DFT results

1. O vacancy near the interface in Hf0.5Zr0.5O2/SiO2/Si(001), 1.1 Å into the amorphous Hf0.5Zr0.5O2 from interface 2, the first interface of SiO2 with Hf0.5Zr0.5O2, at a site bonded to 1 Hf + 2 Zr: hybrid DFT (HSE06) (remark: one site in one model; this method missed its lab check) 177Hf isotropic hyperfine interaction at the main spin-bearing atom, charge state +1 135.1 MHz
2. hydroxylated hexagonal La2O3(0001) surface at a coverage of 10.0 OH nm⁻², surface O atom (bonded to 5 La; 3.3 Å below the adsorbate-free surface's top heavy atom; one of 2 alike) beside reacted H2S (split into SH (on La) and H (on O)), coverage = 0.83/nm2: r2SCAN ΔSCF on r2SCAN+rVV10 geometries (remark: its lab check passed, but had no case like this; one of several forms of this termination; the surface is metastable, as it has a lower form; the substrate's O line converged slowly; other products may be lower) O 1s initial-state shift vs. the substrate line -0.10 eV
3. O_As near the Al2O3/As-terminated In0.5Ga0.5As(001) interface, 9.4 Å into the In0.5Ga0.5As from interface 2, the lower As-terminated (001) face of In0.5Ga0.5As against Al2O3, at a site bonded to 2 Ga + 2 In: DFT (r2SCAN) (remark: one site in one model; one charge is only metastable; the same calculation in HSE06 missed its lab check) energy of the +1/0 transition level relative to the valence-band edge of In0.5Ga0.5As 0.58 eV, energy of the +1/-1 transition level relative to the valence-band edge of In0.5Ga0.5As 0.47 eV, energy of the 0/-1 transition level relative to the valence-band edge of In0.5Ga0.5As 0.35 eV
4. regular Sn-Al bond with added 2 F near the interface of amorphous Al2O3 on SnO(001), at a depth of 0.7 Å in the SnO from interface 1: HISS (remark: one site in one model; one charge is only metastable; the same calculation in HSE06 missed its lab check) energy of the 0/-2 transition level relative to the valence-band edge of SnO 0.48 eV
5. dissociation of adsorbed RuF4 into adsorbed RuF3 and F on the C-covered, Al-terminated RuAl(100) surface (7.4 C nm⁻²), lateral cell area: 1.07 nm²: harmonic transition-state theory on optB88-vdW//rev-vdW-DF2 (remark: the same calculation in rev-vdW-DF2 missed its lab check on clean surfaces' barriers; the surface itself rearranges; the layer rearranges into a lower form than its reference; the layer has a lower arrangement that the search missed; counts from the reactant's rearranged layer; the search may have missed a lower arrangement of the layer; further bonds break past the saddle) log10 of the forward rate coefficient in s⁻¹ at 200 °C 9.9, log10 of the forward rate coefficient in s⁻¹ at 300 °C 10.5, log10 of the forward rate coefficient in s⁻¹ at 400 °C 11.0
6. amorphous mixed oxide of indium, gallium and zinc in the atomic proportions 5:1:3, O atom (bonded to 3 In; 3.51 Å from the defect) at an O vacancy with one H 2.4 Å away (charge -1; as H on metal; the missing O was bonded to 2 In, 1 Ga and 1 Zn; the metals nearest to the vacant site are In at 1.5 Å, In at 1.8 Å, Zn at 2.6 Å, Ga at 2.9 Å and Zn at 3.7 Å): DFT (r2SCAN) (remark: such values missed their lab check; a learned potential made the glass; it may ionize in a larger cell; metals trap two of the electrons, and in HSE06 such forms are almost never as stable as charge +1) ¹⁷O quadrupolar coupling constant C_Q 5.60 MHz, EFG asymmetry parameter η 0.52
7. H diffusion along the coincidence interface of Cu(111) with O-terminated α-quartz SiO2(0001), matched at 4:1 surface cells, rotated by 0°, SiO2 strained by 2.8% and 2.8%: RPBE (remark: the same calculation in r2SCAN missed its lab check; an idealized interface) energy of H in the substitutional position above its ground-state configuration there 0.00 eV, ΔE(H_i) relative to the most stable H state there 0.11 eV
8. otherwise H-covered diamond(111) surface, reaction BH2* → BH* + H* (decomposition of an adsorbed fragment; the group's H moves to a surface C atom that is two bonds from its site) at two neighbouring top atoms (C-BH2 and bare C), lateral cell size 0.88 nm²: HSE06-D3(BJ)//r2SCAN+rVV10 with a ωB97M-V cluster correction (remark: not checked against measurements) reaction energy 0.11 eV
9. amorphous mixed oxide of indium, gallium and zinc in the atomic proportions 3:1:1, O atom (bonded to 2 In and 2 Ga; 3.02 Å from the defect) at an O vacancy (charge 0; the missing O was bonded to 1 In and 2 Ga; nearest metals In at 1.5 Å, Ga at 1.6 Å, Ga at 2.4 Å, Zn at 2.7 Å and In at 3.4 Å): HSE06 on r2SCAN geometries (remark: such values missed their lab check; a learned potential made the glass) ¹⁷O quadrupolar coupling constant C_Q 3.33 MHz
10. amorphous oxide of In and Ga in the atomic ratio 1:2, In atom (bonded to 5 O; 3.87 Å from the defect) at an O vacancy holding one H (charge -1; as H on metal; the missing O was bonded to 3 Ga; nearest metals Ga at 1.6 Å, In at 2.2 Å, Ga at 2.3 Å, Ga at 2.9 Å and Ga at 3.4 Å): LAK on r2SCAN geometries (remark: such values missed their lab check, which had only other elements; a learned potential made the glass; metals trap two of the electrons, and in HSE06 such forms are almost never as stable as charge +1; the sign means little, as η is near 1) quadrupole coupling constant C_Q of ¹¹⁵In 308 MHz
11. bixbyite Y2O3, Hf atom occupying an Y lattice site, charge -1, on the Y site with 6 O at 2.25 to 2.33 Å, atom: Hf with 6 O at 2.08 to 2.76 Å, part of the defect: PBEsol ΔSCF on r2SCAN geometries (remark: such values missed their lab check, which had only other elements; the frozen core may make Hf's shifts 10 to 20% too large) Hf 4f core-level shift with respect to Hf_Y in the +1 charge state -1.36 eV
12. exchange reaction SiH2I2(g) + SiF4(g) → SiHFI2(g) + SiHF3(g): r2SCAN-D4//ωB97X-D3(BJ) (remark: not checked against measurements) enthalpy of reaction at 298 K 13.2 kJ/mol
13. individual Ir atom on the (100) surface of Mo: transition-state theory on PBEsol (remark: the same calculation in r2SCAN+rVV10 missed its lab check on barriers; the prefactor is assumed, and may be tenfold off) exchange rate per path with a surface atom at 25 °C 7.7e-06 s⁻¹, exchange rate per path with a surface atom at 100 °C 0.024 s⁻¹, exchange rate per path with a surface atom at 250 °C 240 s⁻¹, exchange rate per path with a surface atom at 400 °C 39000 s⁻¹
14. interstitial C near the interface of amorphous HfO2 on amorphous InGaZn4O7, 1.1 Å into the amorphous InGaZn4O7 from interface 2, bonded to 3 O at charge +4, bonded to 1 In + 2 O at charge 0: DFT (r2SCAN) (remark: one site in one model; shallow levels aren't counted; its depth differs with its charge) charge state stable throughout the band gap of amorphous InGaZn4O7 4 e
15. an isolated pair of neutral Os and Tl atoms, lowest electronic state found, the interaction energy over the bare nuclei's repulsion: scalar-relativistic r2SCAN (remark: not checked against measurements; lacks spin-orbit coupling, which matters here) Coulomb screening factor for atoms 2 Å apart 6.25e-05, Coulomb screening factor for atoms 2.2 Å apart -1.47e-05, Coulomb screening factor for atoms 2.4 Å apart -5.39e-05
16. reaction Hf(NH2)CpCl2* → HfCpCl2* + NH2* on Hf/N-terminated HfN(100): optB88-vdW//rev-vdW-DF2 (remark: this method puts whole depositions too far uphill) energy change of the surface reaction, each species adsorbed on its own 0.66 eV